Calculated properties

Ir (Fm-3m), (111) cleavage with Pd replacing Ir atoms at the fracture plane, Γ_Pd = 3.91 nm⁻² (1 per 4 primitive 2D cells), cell charge q = 0, cleaved between atomic planes spaced by 2.22 Å
functional: DFT (r2SCAN)
rigid separation energy (rigidly separated, far apart): 4.821 J/m²

formation of Mo(CH2CHCHCH2)2* and CH2CHCHCH2* from Mo(CH2CHCHCH2)3* on the (110) facet of Mo already carrying 1.7 CH2CHCHCH2* per nm², slab area 1.75 × 10⁻¹⁴ cm² per cell
functional: optB88-vdW//rev-vdW-DF2
remark: the same calculation in rev-vdW-DF2 missed its lab check on clean surfaces' barriers; the barrier may be far too high, as the path may not begin at the reactant's lowest pose; a lower path, on which other bonds change too, may exist; any barrier to entering the layer is left out; only an estimate, as no saddle converged
energy of the transition state relative to the gas-phase reactant: -1.18 eV

zinc-blende GaAs (F-43m), Sn on Ga's site next to a vacancy of As, net spin 1 μB at charge +1 and 0 μB at charge 0, in a metastable form at charge +1
functional: HISS
remark: one charge is never the lowest (negative U); one vibration describes it poorly; such values missed their lab check
Huang Rhys factor (charge +1, from the geometry of charge 0): 59
effective phonon energy (charge +1, along the +1/0 configuration coordinate): 10 meV
Huang Rhys factor (charge 0, from the geometry of charge +1): 45
effective phonon energy (charge 0, along the +1/0 configuration coordinate): 14 meV
emission width at 0 K (electron capture at charge +1): 0.09 eV
emission width at 0 K (hole capture at charge 0): 0.11 eV

reaction MoH2Cp2(g) + 5 SiH2I2(g) → MoSi2(s) + 2 cyclo[CH(SiI3)CHCHCHCH](g) + SiI4(g) + 6 H2(g)
functional: ωB97M-V with measured sublimation enthalpies and rev-vdW-DF2's formation energy of the solid
remark: this method missed its lab check
reaction enthalpy at 298 K: -2.51 eV

Cl_i point defect near the interface of a-HfO2 on a-InGaZn4O7, 3.2 Å into the amorphous InGaZn4O7 from interface 2, bonded to 3 Hf + 1 In + 1 Zn at charge +3, bonded to 2 Zn at charge -1
functional: TASK
remark: one site in one model; one charge is only metastable; the glass itself may hold the carrier; includes a wider rearrangement of the stack; involves a charge at which the stack's own anions bond to each other; not converged with the cell's size; its depth differs with its charge; the same calculation in HSE06 missed its lab check
transition level above valence band of amorphous InGaZn4O7 (+3/+2): -0.64 eV
transition level above valence band of amorphous InGaZn4O7 (+2/+1): -0.33 eV

solid Cr(C5H4Me)2, molecular solid crystallizing in P21/c, primitive cell containing 4 formula units
functional: rev-vdW-DF2
remark: this method missed its lab check on differences between like compounds
change in zero-point energy on sublimation: -3.5 kJ/mol

4H-SiC, complex formed by N on the C site and Cl on the C site, 4H polytype, charge -1, spin 1/2, on the hexagonal site of C and the hexagonal site of C, about C1 symmetry, nucleus: Cl with 2 Si at 2.14 to 2.43 Å, part of the defect, 2.43 Å from the atom with the most spin
functional: PBEsol on HSE06 geometries
quadrupole coupling eQVzz/h of ³⁵Cl: -21.5 MHz
net spin on the atom (in its Voronoi cell): 0.018 electrons

near-interface V_N–H defect in the HfO2/GaN(0001) stack, 1.5 Å deep in GaN, interface 1, Ga-face (0001) GaN/HfO2
functional: DFT (r2SCAN)
remark: one site in one model; one charge is only metastable; the passivant doesn't stay bonded at the defect; includes a wider rearrangement of the stack; its depth differs with its charge; the same calculation in HSE06 missed its lab check
transition level above valence band of GaN (+2/+1): 2.87 eV

cubic SrTiO3, Ga on the Ti site
functional: DD-RSH-CAM
remark: this method missed its lab check
highest stable charge: 1 e
lowest stable charge: -1 e

HfZrO4 (Pc), complex formed by H at an interstitial site and La on the Hf site, polar orthorhombic phase, Hf and Zr in alternate (001) planes, charge +1, spin 1/2, about C1 symmetry, nucleus: H with 1 O at 0.98 Å, 1 Zr at 2.41 Å, 1 Hf at 2.47 Å and 1 La at 2.92 Å, part of the defect, 5.01 Å from the atom with the most spin
functional: hybrid DFT (HSE06)
remark: a lower, rearranged state exists
isotropic ¹H hyperfine coupling a: 0.02 MHz
axial ¹H hyperfine coupling b (A∥ = a + 2b): 0.47 MHz
net spin on the atom (in its Voronoi cell): 0.000 electrons

Mo2C (Pbcn), vacancy-mediated Y diffusion, Mo-site substitution plus Mo vacancy, a < c < b cell convention
functional: RPBE on r2SCAN geometries
remark: the same calculation in r2SCAN missed its lab check
activation energy of diffusion at a fixed vacancy concentration: 2.37 eV

Si(100)-(2×1), with one Cl on each dimer atom, etch step (*Si)2(*SiCl)SiCl + Cl(g) → (*Si)(*SiCl)SiCl2 + *Si• (Cl• breaking the Si-Si back bond; biaxially strained by +2%), 1.23 nm² cell
functional: rev-vdW-DF2//r2SCAN+rVV10
remark: not checked against measurements; without the halogen atom's spin-orbit coupling
adsorption energy before reaction (negative if bound): -0.41 eV
reaction energy (from the separated reactants to the product): -1.53 eV

the reaction Al(acac)I2* → AlI2* + acac* on Al-terminated NiAl(100), acac: acetylacetonate
functional: harmonic transition-state theory on optB88-vdW//rev-vdW-DF2
remark: the same calculation in rev-vdW-DF2 missed its lab check on barriers; an adsorbate has partly split; a lower path, on which other bonds change too, may exist; only an estimate, as no saddle converged
log10 of the backward rate constant in s⁻¹ (300 °C, per site at unit coverages): 7.1

gaseous As(CF3)2, name: bis(trifluoromethyl)arsenic
functional: binary-encounter-Bethe (BEB) theory on Hartree-Fock orbitals with an ωB97M-V threshold
remark: this method missed its lab check
peak total electron-impact ionization cross section: 11.0 Å²

TiN (Fm-3m), Ca on the Ti site, chemical potentials bounded by the elemental phases or spontaneous vacancy formation, competing compounds not considered
functional: DFT (r2SCAN)
remark: not checked against measurements
solution energy (Ti-rich, Ca from bulk Ca): 1.33 eV
solution energy (N-rich, Ca from bulk Ca): -0.89 eV

gaseous Ba(OH)2, name: dihydroxobarium
functional: binary-encounter-Bethe (BEB) theory on G0W0 levels//ωB97X-D3(BJ)
remark: this method missed its lab check; too low, as an outer core shell is left out
peak total electron-impact ionization cross section: 9.23 Å²

S diffusion along the coincidence interface of Cu(111) with two sheets of graphene, cell matching 12:13, misorientation 16.1°, strain on graphene -1.5%/-1.5%
functional: rev-vdW-DF2
remark: the same calculation in r2SCAN missed its lab check; an idealized interface
activation energy including any defect formation (along [-101]): 0.78 eV
activation energy including any defect formation (along [1-21]): 0.78 eV
activation energy in the easiest direction minus the bulk's: -0.66 eV
activation energy in the easiest direction minus the bulk's, plus the segregation energy: -1.92 eV

O vacancy near the interface of SiO2 on 4H-SiC, polar (0001)/(000-1) faces, 3.5 Å into the amorphous SiO2 from interface 1, the Si face, (0001), of 4H-SiC against SiO2, total charge 0, reaction: Si-Si + a free H atom → Si• + H-Si, or a bridge of H
functional: HISS
remark: one path at one site in one model; the start is hardly a minimum; the reactants have a lower arrangement; not checked against measurements
energy of the initial state relative to the neutral site alone and a free H atom: 0.41 eV

the reaction IrF6* → IrF5* + F* on Si-terminated IrSi(011) (axes b < a < c) precovered with 7.6 CH3 per nm², 1.57 nm² cell
functional: RPBE//rev-vdW-DF2
remark: the layer rearranges into a higher form than its reference, and a lower one may exist; the clean surface's value is doubtful
energy of the transition state less that on the clean surface, both relative to the gas: 2.78 eV

m-HfO2, complex formed by the O vacancy and Zr on the Hf site, -1 charge state, spin-1/2, at the O site with 4 Hf neighbors at an average distance of 2.20 Å, near-C1 symmetry
functional: PBEsol on HSE06 geometries
net spin on all the Hf atoms: 0.37 electrons
net spin on all the O atoms: 0.29 electrons
net spin on all the Zr atoms: 0.34 electrons

1L-TiOF2 in the NbOI2-type phase, row-alternating antipolar phase, in-plane cell taken from the polar form
functional: DFT (PBEsol)
remark: not checked against measurements; the polar form is unstable
energy relative to the polar form: -16.90 meV per 8-atom cell

clean Ru(0001) surface, band of the in-plane vibration of H bonded to three Ru (the 2nd highest in wavenumber of 3 such; one mode per cell) at the reacting site after the step SiH2Cl* → SiH2* + Cl* (earlier: SiH2Cl2 dissociates at its bond to Cl), computational cell 1.0 nm² in area
functional: DFT (PBEsol)
remark: such values missed their lab check in r2SCAN+rVV10; two H had left the Si atom beforehand, which the equation doesn't show; the product may have lower forms
harmonic wavenumber: 878 cm-1

TiF3-OTi(OH)3 cluster model of TiO2 at the first transition state of titanium–oxygen bond scission by HF2⁻ in water, 3 further explicit waters, etchant at 1 mol/L, a path on which the metal first binds the new group; at this point: Ti-F forms and H transfer
functional: ωB97M-V/SMD//B3LYP-D4
Ti-F Wiberg bond order (forming bond): 0.06

cerium-doped Hf0.5Zr0.5O2, antipolar orthorhombic phase (Pbca), dopant concentration 12.5% of cation sites, on a (001) polar-phase template at -2% epitaxial strain, in its own energetically favored orientation, one Hf14Zr14Ce4O64 quasirandom configuration
functional: DFT (r2SCAN)
remark: not checked against measurements
shortest edge of the pseudocubic cell: 5.003 Å
middle edge of the pseudocubic cell: 5.199 Å
longest edge of the pseudocubic cell: 5.300 Å